First-principles data

baddeleyite-type HfO2, C_i center, charge +1, spin 1/2, about C1 symmetry, nucleus: O with 1 C at 1.42 Å and 3 Hf at 2.17 to 2.38 Å, 1.42 Å from the atom with the most spin; DD-PBE0 on HSE06 geometries; isotropic hyperfine parameter a for ¹⁷O: -17.3 MHz; anisotropic part b of the ¹⁷O hyperfine interaction (A∥ = a_iso + 2b): -15.4 MHz; quadrupolar coupling constant χ of oxygen-17: -6.96 MHz; N↑ − N↓ in the atom's Voronoi cell: 0.092 electrons
quartz (SiO2) (space group P3_221, No. 154), H_i-N_O pair, charge -1, spin 1/2, about C1 symmetry, nucleus: O with 2 Si at 1.60 to 1.62 Å, 3.63 Å from the atom with the most spin; r²SCAN on HSE06 geometries (remark: this charge is never the stable one; in a test radical the isotropic part was over 25% off the all-electron value); isotropic hyperfine parameter a for ¹⁷O: -15.6 MHz; anisotropic part b of the ¹⁷O hyperfine interaction (A∥ = a_iso + 2b): -0.44 MHz
HfSiO4 (space group I41/amd), Si on Hf's site, charge -1, spin 1/2, about C1 symmetry, nucleus: O with 1 Si at 1.59 Å and 1 Hf at 2.08 Å, 2.7 Å from the atom with the most spin; DD-PBE0 on HSE06 geometries; isotropic hyperfine parameter a for ¹⁷O: -55.9 MHz; anisotropic part b of the ¹⁷O hyperfine interaction (A∥ = a_iso + 2b): -5.04 MHz; quadrupolar coupling constant χ of oxygen-17: -2.67 MHz; N↑ − N↓ in the atom's Voronoi cell: 0.049 electrons
ordered Hf0.5Zr0.5O2 (space group Pc, No. 7), Va_O-N_O pair, polar orthorhombic phase, Hf and Zr in alternate (001) planes, charge 0, spin 1/2, on the O site with 1 Hf and 2 Zr at a mean 2.11 Å and the O site with 2 Hf and 2 Zr at a mean 2.19 Å, about C1 symmetry, nucleus: O with 2 Zr at 2.06 to 2.13 Å and 1 Hf at 2.14 Å, 2.13 Å from the atom with the most spin; r²SCAN on HSE06 geometries (remark: in a test radical the isotropic part was over 25% off the all-electron value); isotropic hyperfine parameter a for ¹⁷O: -9.65 MHz; anisotropic part b of the ¹⁷O hyperfine interaction (A∥ = a_iso + 2b): -3.36 MHz
anatase TiO2, Va_Ti center, charge 0, spin 1, about C1 symmetry, nucleus: O with 2 Ti at 1.80 to 1.82 Å, 3.25 Å from the atom with the most spin; r²SCAN on HSE06 geometries (remark: the state is in doubt; in a test radical the isotropic part was over 25% off the all-electron value); isotropic hyperfine parameter a for ¹⁷O: -5.13 MHz; anisotropic part b of the ¹⁷O hyperfine interaction (A∥ = a_iso + 2b): -1.67 MHz
monoclinic ZrO2 (space group P21/c), vacancy of O next to a vacancy of Zr, charge -1, spin 1/2, on the O site with 3 Zr at a mean 2.09 Å, about C1 symmetry, nucleus: O with 2 Zr at 1.93 to 2.00 Å, 2.82 Å from the atom with the most spin; DD-PBE0 on HSE06 geometries (remark: this charge is never the stable one); isotropic hyperfine parameter a for ¹⁷O: -8.36 MHz; anisotropic part b of the ¹⁷O hyperfine interaction (A∥ = a_iso + 2b): -5.12 MHz; quadrupolar coupling constant χ of oxygen-17: 1.08 MHz; N↑ − N↓ in the atom's Voronoi cell: 0.029 electrons
InGaZnO4 (space group P2/m, No. 10), N_O-Al_Ga pair, Ga and Zn ordered in rows, charge +2, spin 1/2, on the O site with 2 Ga and 2 Zn at a mean 1.99 Å, about Cs symmetry, nucleus: O with 2 Ga at 1.87 to 2.17 Å and 2 Zn at 1.97 to 2.00 Å, 3.29 Å from the atom with the most spin, mean of 2 alike; PBEsol on HSE06 geometries; isotropic hyperfine parameter a for ¹⁷O: -2.49 MHz; anisotropic part b of the ¹⁷O hyperfine interaction (A∥ = a_iso + 2b): -2.87 MHz; quadrupolar coupling constant χ of oxygen-17: -2.40 MHz; N↑ − N↓ in the atom's Voronoi cell: 0.017 electrons
4H-SiC, O_i-B_C pair, 4H polytype, charge 0, spin 1/2, on the hexagonal site of C, about Cs symmetry, nucleus: O with 1 B at 1.40 Å and 2 Si at 1.63 to 1.85 Å, part of the defect, 1.4 Å from the atom with the most spin; DD-PBE0 on HSE06 geometries (remark: this charge is never the stable one); isotropic hyperfine parameter a for ¹⁷O: -56.4 MHz; anisotropic part b of the ¹⁷O hyperfine interaction (A∥ = a_iso + 2b): -14.6 MHz; quadrupolar coupling constant χ of oxygen-17: 5.59 MHz; N↑ − N↓ in the atom's Voronoi cell: 0.091 electrons
sapphire (Al2O3), Va_O-Si_Al pair, charge 0, spin 1/2, about C1 symmetry, nucleus: O with 4 Al at 1.84 to 2.04 Å, 4.18 Å from the atom with the most spin; DD-PBE0 on HSE06 geometries (remark: this charge is never the stable one); isotropic hyperfine parameter a for ¹⁷O: -57.4 MHz; anisotropic part b of the ¹⁷O hyperfine interaction (A∥ = a_iso + 2b): -5.75 MHz; quadrupolar coupling constant χ of oxygen-17: 2.52 MHz; N↑ − N↓ in the atom's Voronoi cell: 0.052 electrons
monoclinic Ga2O3, Fe_Ga center, charge +1, spin 2, on the Ga site with 6 O at a mean 2.00 Å, about C1 symmetry, nucleus: O with 3 Ga at 1.90 to 2.18 Å and 1 Fe at 1.91 Å, 1.91 Å from the atom with the most spin; DD-PBE0 on HSE06 geometries (remark: the ground state is unsure); isotropic hyperfine parameter a for ¹⁷O: -4.72 MHz; anisotropic part b of the ¹⁷O hyperfine interaction (A∥ = a_iso + 2b): 2.82 MHz; quadrupolar coupling constant χ of oxygen-17: -3.99 MHz; N↑ − N↓ in the atom's Voronoi cell: -0.038 electrons
periclase (MgO), Va_Mg center, charge +1, spin 3/2, about C2v symmetry, nucleus: O with 6 Mg at 2.07 to 2.15 Å, 2.95 Å from the atom with the most spin, mean of 4 alike; DD-PBE0 on HSE06 geometries (remark: HSE06, which gave the structure, may spread the hole too far); isotropic hyperfine parameter a for ¹⁷O: -0.66 MHz; anisotropic part b of the ¹⁷O hyperfine interaction (A∥ = a_iso + 2b): -1.38 MHz; quadrupolar coupling constant χ of oxygen-17: -0.64 MHz; N↑ − N↓ in the atom's Voronoi cell: 0.021 electrons